We ran DFT (PBEsol) on Rh2In2Sn (P4/mbm, tetragonal) and found that its volume per atom is 18.3 Å3/atom.
When TiMn2Cd (P4/mmm, tetragonal) is calculated with DFT (PBEsol) (remark: doubtful), the N(E) within ~0.4 eV of EF is 0.790 states/eV per atom, the spin polarization around the Fermi energy is -73.16 % and the maximum atom-resolved spin moment is 2.489 Bohr magnetons.
We ran MACE-MPA-0 (machine-learned potential) on Mn replacing Sc in ScFe2CP (Cmcm, orthorhombic) (1 in 6) and found that its substitutional energy is 2.96 eV.
We ran HSE06 hybrid DFT on the Ti2AgAl3(010) surface (Cmmm, orthorhombic) (6.2 Å film) and found that its N(E) within ~0.2 eV of EF is 0.637 states/eV per atom.
We ran r2SCAN meta-GGA on the Ir2PtNiAl4(110) surface (P4mm, tetragonal) (4.2 Å film) and found that its N(E) within ~0.2 eV of EF is 0.523 states/eV per atom.
When Sr3Sn12P2Se13 (P1) (close pair) is calculated with HSE06 hybrid DFT (remark: doubtful: it includes the strain energy of another functional's geometry), the E_int of the pair (< 0 for attraction) is -0.268 eV.
We ran r2SCAN+rVV10 on the (100) surface of CoPdNi (C2/m) (15.9 Å film) and found that its magnetic moment is 1.04 μB per atom.
When the Na5H4F(110) surface (C2/m, monoclinic) (9.5 Å film) is calculated with DFT (PBEsol), the ionization energy is 4.09 eV.
We ran HSE06 hybrid DFT on the PuOF(100) surface (P4/nmm, tetragonal) (9.8 Å film) (remark: doubtful) and found that its calculated band-gap energy is 2.00 eV.
When a neutral Mg vacancy in MgPd2Ga (P63/mmc) (32-atom cell) is calculated with DFT (PBEsol), the N(E) within ~0.4 eV of EF is 0.390 states/eV per atom.
When neutral O in an interstitial position in Ti5Co3 (P6_3/mcm, hexagonal) (32-atom cell) is calculated with SOGGA, the N(E) within ~0.4 eV of EF is 1.141 states/eV per atom.
When the (100) surface of HoAu2 (I4/mmm) (3.7 Å film) is calculated with PBEsol+SOC, the workfunction is 4.13 eV.
When Al replacing Sn (6-fold site) in Pt2AuSn4 (R-3m, rhombohedral) (1 in 16) is calculated with HSE06 hybrid DFT, the N(E) within ~0.4 eV of EF is 0.286 states/eV per atom.
We ran r2SCAN meta-GGA on Cr replacing W in TiV4W (F-43m, cubic) (1 in 4) and found that its lattice parameter along the a axis is 6.987 Å, its average bond length at the dopant site (16 nearest neighbors) is 2.915 Å and its volume change per atom is -0.869 %.
We ran r2SCAN meta-GGA on the BaCaZn(110) surface (P4/mmm, tetragonal) (10.9 Å film) and found that its workfunction is 2.59 eV.
We ran HSE06 hybrid DFT on the Sc2Au3Ag(110) surface (P4mm, tetragonal) (5.0 Å film) and found that its N(E) within ~0.2 eV of EF is 0.525 states/eV per atom.